Si-I, gallium-vacancy complex (V_Si–Ga_Si), charge -1, spin 1, about C3v symmetry, nucleus: Si with 4 Si at 2.36 to 2.37 Å, 3.98 Å from the atom with the most spin, mean of 3 alike | PBEsol on HSE06 geometries (remark: the isotropic part lacks core polarization) | A_iso(²⁹Si): -9.80 MHz | ²⁹Si dipolar hyperfine coupling T (A∥ = a_iso + 2T): -1.51 MHz
4H-SiC in P63mc, Mg on Si's site next to interstitial H, 4H polytype, charge +1, spin 1, on the quasi-cubic site of Si, about Cs symmetry, nucleus: Si with 4 C at 1.85 to 1.88 Å, 1.85 Å from the atom with the most spin, mean of 2 alike | PBEsol on HSE06 geometries (remark: the isotropic part lacks core polarization) | A_iso(²⁹Si): 8.04 MHz | ²⁹Si dipolar hyperfine coupling T (A∥ = a_iso + 2T): 0.23 MHz
β-Si₃N₄, chromium-for-silicon substitution, charge +1, spin 1/2, about Cs symmetry, nucleus: Si with 4 N at 1.72 to 1.76 Å, 3.11 Å from the atom with the most spin, mean of 2 alike | DD-PBE0 on HSE06 geometries (remark: the isotropic part lacks core polarization) | A_iso(²⁹Si): -2.99 MHz | ²⁹Si dipolar hyperfine coupling T (A∥ = a_iso + 2T): -0.64 MHz